Calculated properties

1. a-InGaZnO (In:Ga:Zn = 4:1:1), hydroxyl's O at interstitial H (charge +1): HSE06 on r²SCAN geometries (remark: such values missed their lab check; a learned potential made the glass; some sites aren't minima in HSE06; some sites include a lasting rearrangement of the glass) size of the quadrupole coupling C_Q of ¹⁷O (mean over 16 sites) 4.76 MHz, size of the quadrupole coupling C_Q of ¹⁷O (lowest of 16 sites) 2.89 MHz, size of the quadrupole coupling C_Q of ¹⁷O (highest of 16 sites) 6.11 MHz, scatter (1σ) of the size of the quadrupole coupling C_Q of ¹⁷O (over 16 sites) 0.90 MHz, size of the quadrupole coupling C_Q of ¹⁷O (mean over the 3 sites where it's bonded to 2 In) 4.98 MHz, size of the quadrupole coupling C_Q of ¹⁷O (mean over the 5 sites where it's bonded to 2 In and 1 Zn) 4.43 MHz